Calculated properties

compound & case & method & remark & result \\
\hline
amorphous In-Zn mixed oxide with a molar In-to-Zn ratio of 1:5 & O atom (bonded to 4 Zn; 3.99 Å from the defect) at interstitial H (charge -1; as a hydroxyl; nearest metals Zn at 2.4 Å, Zn at 2.6 Å, Zn at 2.7 Å, Zn at 2.9 Å and Zn at 3.0 Å) & r2SCAN meta-GGA & such values missed their lab check; a learned potential made the glass; it may ionize in a larger cell; metals trap two of the electrons, and in HSE06 such forms are almost never as stable as charge +1 & quadrupole coupling C_Q of ¹⁷O -1.86 MHz; field-gradient asymmetry η 0.76 \\
amorphous InGaZnO4 & O atom (neighbours In at 2.07 Å (which has 5 O), Zn at 2.08 Å (4 O), In at 2.12 Å (5 O); 2.0 Å from the defect) at an O vacancy with one H 3.5 Å away (charge -1; as H on metal; the missing O was bonded to 3 In and 1 Zn; the metals nearest to the vacant site are Zn at 1.5 Å, Zn at 1.7 Å, Zn at 1.8 Å, Zn at 2.4 Å and Zn at 3.2 Å) & r2SCAN meta-GGA & such values missed their lab check; a learned potential made the glass; metals trap two of the electrons, and in HSE06 such forms are almost never as stable as charge +1; includes a lasting rearrangement of the glass; the sign means little, as η is near 1 & quadrupole coupling C_Q of ¹⁷O -2.29 MHz; field-gradient asymmetry η 0.91 \\
amorphous mixed oxide of indium, gallium and zinc in the atomic proportions 4:1:1 & O atom (bonded to 4 In at 2.15 to 2.18 Å), defect-free, melt-quenched sample 6 & r2SCAN meta-GGA & such values missed their lab check; a learned potential made the glass & quadrupole coupling C_Q of ¹⁷O 2.34 MHz; field-gradient asymmetry η 0.78 \\
amorphous mixed oxide of indium, gallium and zinc in the atomic proportions 2:1:3 & O atom (bonded to 2 In, 1 Ga and 1 Zn; 3.06 Å from the defect) at an O vacancy (charge 0; the missing O was bonded to 2 In and 1 Zn; nearest metals In at 2.0 Å, Zn at 2.3 Å, In at 2.6 Å, Zn at 2.6 Å and In at 3.0 Å) & LAK on r2SCAN geometries & such values missed their lab check; a learned potential made the glass; it may ionize in a larger cell & quadrupole coupling C_Q of ¹⁷O 2.13 MHz \\
amorphous In-Zn oxide (In:Zn = 1:1) & O atom (bonded to 3 In at 2.11 to 2.13 Å), defect-free, quenched sample 5 & HSE06 on r2SCAN geometries & such values missed their lab check; a learned potential made the glass & quadrupole coupling C_Q of ¹⁷O 3.82 MHz \\
amorphous In-Ga-Zn oxide (In:Ga:Zn = 1:3:6) & O atom (bonded to 1 In and 2 Zn; 3.72 Å from the defect) at an O vacancy with one H 2.4 Å away (charge -1; as H on metal; the missing O was bonded to 2 In, 1 Ga and 1 Zn; the metals nearest to the vacant site are In at 1.7 Å, Ga at 1.9 Å, Zn at 2.3 Å, In at 2.6 Å and Zn at 3.4 Å) & LAK on r2SCAN geometries & such values missed their lab check; a learned potential made the glass; it may ionize in a larger cell; metals trap two of the electrons, and in HSE06 such forms are almost never as stable as charge +1 & quadrupole coupling C_Q of ¹⁷O 4.13 MHz \\
amorphous Ga-Zn mixed oxide with a molar Ga-to-Zn ratio of 5:1 & O atom (bonded to 2 Ga and 1 Zn; 2.87 Å from the defect) at an O vacancy (charge +2; the missing O was bonded to 3 Ga; nearest metals Ga at 2.0 Å, Ga at 2.2 Å, Ga at 2.2 Å, Ga at 3.1 Å and Ga at 3.6 Å) & HSE06 on r2SCAN geometries & such values missed their lab check; a learned potential made the glass & quadrupole coupling C_Q of ¹⁷O 5.34 MHz \\
amorphous mixed oxide of indium, gallium and zinc in the atomic proportions 5:1:6 & O atom (bonded to 1 In and 3 Zn; 3.26 Å from the defect) at an O vacancy with one H 2.1 Å away (charge -1; as H on metal; the missing O was bonded to 2 In and 2 Zn; the metals nearest to the vacant site are In at 1.4 Å, Zn at 2.2 Å, Zn at 2.6 Å, Zn at 2.7 Å and In at 2.7 Å) & LAK on r2SCAN geometries & such values missed their lab check; a learned potential made the glass; the structure isn't a minimum in HSE06; it may ionize in a larger cell; metals trap two of the electrons, and in HSE06 such forms are almost never as stable as charge +1 & quadrupole coupling C_Q of ¹⁷O 2.85 MHz \\
amorphous In-Ga-Zn oxide (In:Ga:Zn = 2:3:1) & O atom (bonded to 2 In, 1 Ga and 1 Zn; to 1 In, 1 Ga and 1 Zn without the defect; 3.20 Å from the defect) at an O vacancy (charge 0; the missing O was bonded to 1 In, 1 Ga and 2 Zn; nearest metals Ga at 1.3 Å, Zn at 1.8 Å, Zn at 1.9 Å, In at 2.4 Å and In at 3.3 Å) & HSE06 on r2SCAN geometries & such values missed their lab check; a learned potential made the glass & quadrupole coupling C_Q of ¹⁷O 3.68 MHz \\
amorphous mixed oxide of indium, gallium and zinc in the atomic proportions 3:1:1 & O atom (bonded to 1 In and 2 Ga; 3.44 Å from the defect) at interstitial H (charge +1; as a hydroxyl; nearest metals In at 2.5 Å, Ga at 2.6 Å, Zn at 2.6 Å, In at 2.6 Å and In at 2.7 Å) & LAK on r2SCAN geometries & such values missed their lab check; a learned potential made the glass & quadrupole coupling C_Q of ¹⁷O 5.01 MHz \\
amorphous mixed oxide of indium, gallium and zinc in the atomic proportions 1:4:1 & O atom (bonded to 1 In and 2 Ga at 1.88 to 2.05 Å), defect-free, melt-quenched sample 3 & r2SCAN meta-GGA & such values missed their lab check; a learned potential made the glass & quadrupole coupling C_Q of ¹⁷O 5.16 MHz; field-gradient asymmetry η 0.34 \\
amorphous mixed oxide of indium, gallium and zinc in the atomic proportions 3:1:2 & O atom (bonded to 3 In and 1 Ga; 3.21 Å from the defect) at an O vacancy holding one H (charge -1; as H on metal; the missing O was bonded to 1 In and 2 Zn; nearest metals Zn at 1.8 Å, In at 1.9 Å, Zn at 1.9 Å, In at 3.1 Å and Ga at 3.5 Å) & LAK on r2SCAN geometries & such values missed their lab check; a learned potential made the glass; it may ionize in a larger cell; metals trap two of the electrons, and in HSE06 such forms are almost never as stable as charge +1 & quadrupole coupling C_Q of ¹⁷O -2.65 MHz \\
amorphous In2O3 & O atom (bonded to 4 In; 3.78 Å from the defect) at interstitial H (charge -1; as a hydroxyl; nearest metals In at 2.5 Å, In at 2.6 Å, In at 2.7 Å, In at 2.9 Å and In at 3.0 Å) & LAK on r2SCAN geometries & such values missed their lab check; a learned potential made the glass; it may ionize in a larger cell; metals trap two of the electrons, and in HSE06 such forms are almost never as stable as charge +1 & quadrupole coupling C_Q of ¹⁷O 2.13 MHz \\
amorphous In-Ga mixed oxide with a molar In-to-Ga ratio of 2:1 & O atom (neighbours Ga at 1.92 Å (which has 6 O), In at 2.19 Å (5 O), In at 2.22 Å (6 O), In at 2.27 Å (6 O); 3.49 Å from the defect) at an O vacancy holding one H (charge +1; as H on metal; the missing O was bonded to 2 In and 2 Ga; nearest metals In at 1.9 Å, Ga at 2.0 Å, In at 2.1 Å, Ga at 2.9 Å and Ga at 3.6 Å) & LAK on r2SCAN geometries & such values missed their lab check; a learned potential made the glass; includes a lasting rearrangement of the glass & quadrupole coupling C_Q of ¹⁷O -1.31 MHz; field-gradient asymmetry η 0.76 \\
amorphous In-Ga mixed oxide with a molar In-to-Ga ratio of 1:5 & O atom (bonded to 3 Ga; 3.43 Å from the defect) at interstitial H (charge -1; as a hydroxyl; nearest metals Ga at 2.6 Å, In at 2.7 Å, Ga at 2.8 Å, Ga at 3.1 Å and Ga at 3.2 Å) & HSE06 on r2SCAN geometries & such values missed their lab check; a learned potential made the glass; metals trap two of the electrons, and in HSE06 such forms are almost never as stable as charge +1; includes a lasting rearrangement of the glass & quadrupole coupling C_Q of ¹⁷O 6.47 MHz \\
amorphous In-Zn mixed oxide with a molar In-to-Zn ratio of 5:1 & O atom (bonded to 3 In; 2.95 Å from the defect) at interstitial H (charge -1; as H on metal; nearest metals In at 1.9 Å, In at 1.9 Å, In at 2.3 Å, In at 3.0 Å and Zn at 3.6 Å) & HSE06 on r2SCAN geometries & such values missed their lab check; a learned potential made the glass; usually not the lowest form at this charge & quadrupole coupling C_Q of ¹⁷O 4.92 MHz \\
amorphous Ga-Zn mixed oxide with a molar Ga-to-Zn ratio of 2:1 & O atom (bonded to 2 Ga and 1 Zn at 1.84 to 1.90 Å), defect-free, melt-quenched sample 4 & HSE06 on r2SCAN geometries & such values missed their lab check; a learned potential made the glass & quadrupole coupling C_Q of ¹⁷O 4.12 MHz \\
amorphous mixed oxide of indium, gallium and zinc in the atomic proportions 1:3:2 & O atom (bonded to 2 Ga and 1 Zn; 2.73 Å from the defect) at interstitial H (charge -1; as a hydroxyl; nearest metals Ga at 2.4 Å, Zn at 2.4 Å, In at 2.7 Å, Ga at 3.0 Å and Ga at 3.0 Å) & LAK on r2SCAN geometries & such values missed their lab check; a learned potential made the glass; metals trap two of the electrons, and in HSE06 such forms are almost never as stable as charge +1 & quadrupole coupling C_Q of ¹⁷O -4.28 MHz \\
amorphous Ga-Zn mixed oxide with a molar Ga-to-Zn ratio of 1:2 & O atom (bonded to 1 Ga and 3 Zn at 1.90 to 2.23 Å), defect-free, melt-quenched sample 6 & r2SCAN meta-GGA & such values missed their lab check; a learned potential made the glass & quadrupole coupling C_Q of ¹⁷O -2.31 MHz; field-gradient asymmetry η 0.23 \\
amorphous In-Ga oxide (In:Ga = 3:1) & O atom (bonded to 4 In at 2.07 to 2.38 Å), defect-free, quenched sample 7 & r2SCAN meta-GGA & such values missed their lab check; a learned potential made the glass & quadrupole coupling C_Q of ¹⁷O -3.89 MHz; field-gradient asymmetry η 0.59 \\
amorphous Ga-Zn mixed oxide with a molar Ga-to-Zn ratio of 1:5 & O atom (bonded to 3 Zn; 3.72 Å from the defect) at interstitial H (charge -1; as H on metal; nearest metals Zn at 1.6 Å, Zn at 1.8 Å, Zn at 3.1 Å, Zn at 3.2 Å and Ga at 3.3 Å) & LAK on r2SCAN geometries & such values missed their lab check; a learned potential made the glass; usually not the lowest form at this charge & quadrupole coupling C_Q of ¹⁷O 4.31 MHz \\
amorphous Ga-Zn oxide (Ga:Zn = 1:1) & O atom (bonded to 2 Ga and 1 Zn; 2.68 Å from the defect) at an O vacancy (charge 0; the missing O was bonded to 2 Ga and 1 Zn; nearest metals Ga at 1.2 Å, Ga at 1.6 Å, Zn at 2.1 Å, Zn at 2.8 Å and Ga at 3.2 Å) & HSE06 on r2SCAN geometries & such values missed their lab check; a learned potential made the glass & quadrupole coupling C_Q of ¹⁷O 5.01 MHz \\
amorphous mixed oxide of indium, gallium and zinc in the atomic proportions 4:2:3 & O atom (bonded to 2 In and 1 Zn; 3.75 Å from the defect) at an O vacancy with one H 3.4 Å away (charge -1; as H on metal; the missing O was bonded to 1 In, 1 Ga and 2 Zn; the metals nearest to the vacant site are In at 1.4 Å, In at 2.1 Å, In at 2.1 Å, Zn at 3.0 Å and Ga at 3.4 Å) & HSE06 on r2SCAN geometries & such values missed their lab check; a learned potential made the glass; metals trap two of the electrons, and in HSE06 such forms are almost never as stable as charge +1 & quadrupole coupling C_Q of ¹⁷O 5.62 MHz \\
amorphous mixed oxide of indium, gallium and zinc in the atomic proportions 1:1:4 & O atom (bonded to 2 In and 2 Zn; 3.41 Å from the defect) (the higher in coupling of 2 such) at an O vacancy (charge +2; the missing O was bonded to 1 In, 1 Ga and 2 Zn; nearest metals Zn at 2.6 Å, In at 2.6 Å, Ga at 2.7 Å, Zn at 2.8 Å and Ga at 3.2 Å) & LAK on r2SCAN geometries & such values missed their lab check; a learned potential made the glass & quadrupole coupling C_Q of ¹⁷O 3.16 MHz \\